Computed values

crystal	symmetry	system	functional	strain energy [meV atom⁻¹]	average in-plane stress (tensile positive) [GPa]
Al₃Ni₂	R-3m, No. 166	+3% biaxial strain parallel to (11-20), zero out-of-plane strain	EAM (force field)	13.66	4.811